{"compound": "amorphous In-Ga-Zn oxide (In:Ga:Zn = 4:1:1)", "system": "O atom (neighbours In at 2.03 Å (which has 4 O), Zn at 2.07 Å (5 O), In at 2.08 Å (5 O); 2.81 Å from the defect) at an O vacancy (charge 0; the missing O was bonded to 4 In; nearest metals In at 2.0 Å, In at 2.1 Å, In at 2.5 Å, In at 2.7 Å and Ga at 3.4 Å)", "method": "LAK on r²SCAN geometries", "remark": "such values missed their lab check; a learned potential made the glass", "quadrupole coupling C_Q of ¹⁷O [MHz]": 5.57, "field-gradient asymmetry η": 0.50}
{"compound": "amorphous In-Ga oxide (In:Ga = 1:5)", "system": "O atom (bonded to 3 Ga; 2.74 Å from the defect) at interstitial H (charge -1; as a hydroxyl; nearest metals Ga at 2.2 Å, In at 2.6 Å, Ga at 2.8 Å, Ga at 2.8 Å and Ga at 3.1 Å)", "method": "LAK on r²SCAN geometries", "remark": "such values missed their lab check; a learned potential made the glass; metals trap two of the electrons, and in HSE06 such forms are almost never as stable as charge +1; includes a lasting rearrangement of the glass", "quadrupole coupling C_Q of ¹⁷O [MHz]": 5.12}
{"compound": "amorphous InGaO_x (In/Ga = 1/1)", "system": "O atom (bonded to 1 In and 2 Ga at 1.85 to 2.08 Å), sample 6, generated by quenching, no defect introduced", "method": "r²SCAN", "remark": "such values missed their lab check; a learned potential made the glass", "quadrupole coupling C_Q of ¹⁷O [MHz]": 4.97, "field-gradient asymmetry η": 0.20}
{"compound": "amorphous InZnO_x (In/Zn = 2/1)", "system": "O atom (bonded to 2 In and 2 Zn; 2.81 Å from the defect) at an O vacancy holding two H (charge 0; as two H on metals; the missing O was bonded to 2 In and 2 Zn; nearest metals Zn at 2.1 Å, In at 2.3 Å, In at 2.5 Å, In at 3.0 Å and Zn at 3.3 Å)", "method": "r²SCAN", "remark": "such values missed their lab check; a learned potential made the glass; includes a lasting rearrangement of the glass; the sign means little, as η is near 1", "quadrupole coupling C_Q of ¹⁷O [MHz]": -2.83, "field-gradient asymmetry η": 0.94}
{"compound": "a-In–Ga–Zn–O with cation ratio In:Ga:Zn = 1:1:4", "system": "O atom (bonded to 3 In and 2 Zn; to 2 In and 2 Zn without the defect; 2.57 Å from the defect) at an O vacancy holding one H (charge -1; as H on metal; the missing O was bonded to 1 In and 2 Zn; nearest metals Zn at 1.6 Å, Zn at 1.8 Å, In at 1.8 Å, Zn at 2.8 Å and In at 2.9 Å)", "method": "LAK on r²SCAN geometries", "remark": "such values missed their lab check; a learned potential made the glass; metals trap two of the electrons, and in HSE06 such forms are almost never as stable as charge +1", "quadrupole coupling C_Q of ¹⁷O [MHz]": 1.44}
{"compound": "a-In–Ga–Zn–O with cation ratio In:Ga:Zn = 3:1:1", "system": "O atom (bonded to 2 In and 2 Zn; to 2 In and 1 Zn without the defect; 2.55 Å from the defect) at an O vacancy with one H 3.9 Å away (charge +1; as H on metal; the missing O was bonded to 1 In and 3 Zn; the metals nearest to the vacant site are Zn at 2.0 Å, Zn at 2.1 Å, Zn at 2.4 Å, In at 2.5 Å and In at 3.0 Å)", "method": "LAK on r²SCAN geometries", "remark": "such values missed their lab check; a learned potential made the glass; the sign means little, as η is near 1", "quadrupole coupling C_Q of ¹⁷O [MHz]": 3.81}
{"compound": "amorphous GaZnO_x (Ga/Zn = 5/1)", "system": "O atom (bonded to 3 Ga; 3.23 Å from the defect) at an O vacancy (charge 0; the missing O was bonded to 3 Ga; nearest metals Ga at 1.5 Å, Ga at 1.5 Å, Ga at 2.0 Å, Ga at 3.2 Å and Zn at 3.3 Å)", "method": "HSE06 on r²SCAN geometries", "remark": "such values missed their lab check; a learned potential made the glass", "quadrupole coupling C_Q of ¹⁷O [MHz]": 5.11}
{"compound": "amorphous In-Ga-Zn oxide (In:Ga:Zn = 5:1:6)", "system": "O atom (bonded to 3 In and 1 Ga; 2.69 Å from the defect) at interstitial H (charge -1; as a hydroxyl; nearest metals Ga at 2.4 Å, In at 2.5 Å, Ga at 2.5 Å, Zn at 2.6 Å and Zn at 2.6 Å)", "method": "r²SCAN", "remark": "such values missed their lab check; a learned potential made the glass; it may ionize in a larger cell; metals trap two of the electrons, and in HSE06 such forms are almost never as stable as charge +1; includes a lasting rearrangement of the glass", "quadrupole coupling C_Q of ¹⁷O [MHz]": 1.92, "field-gradient asymmetry η": 0.56}